LDA run on anatase TiO2 supercell of 8 formula units with 1 Ti replaced by B and 1 H added interstitially, space group P1, fully optimized lattice, most stable atomic arrangement found (remark: not checked against measurements) finished: calculated energy band gap = 2.1 eV
PBE0-D3(BJ)//ωB97X-D3(BJ) run on gas-phase electron–SeHCl collision process yielding the SeH⁺ fragment ion, a neutral Cl atom and 2 free electrons (remark: not checked against measurements) finished: thermochemical threshold E_th(0 K) = 12.33 eV
a collision-limit estimate on CCSD(T)//PBE0-D3(BJ) run on the gas-phase reaction Fe(CO)4(PF3) → Fe(CO)3(PF3) + CO (remark: not checked against measurements) finished: upper bound on log10(k∞/s⁻¹) at 200 °C = -0.9, upper bound on log10(k∞/s⁻¹) at 300 °C = 2.6, upper bound on log10(k∞/s⁻¹) at 400 °C = 5.0
r2SCAN+SOC run on CaCu5-type YCu5 (remark: not checked against measurements) finished: A_FS (sum of spin-up and spin-down) = 31.5 Å⁻², average Fermi velocity = 7.15 ×10⁵ m/s, DOS at E_F = 0.426 states/(eV atom)